* monoclinic HfO2 (space group P2_1/c), Sn_Hf-In_Hf associate, defect charge 0, electron spin 1/2, point symmetry ~C1: DFT-HSE06 (remark: a lower, rearranged state exists) sum of Hf atomic spin populations -0.03 electrons, sum of In atomic spin populations 0.00 electrons, sum of O atomic spin populations 1.03 electrons, sum of Sn atomic spin populations 0.00 electrons